Calculated properties

Within DFT (r2SCAN), monoclinic B5CN4 (space group C2/m, no. 12) is found to have a net magnetization of 0.00 μ_B/atom.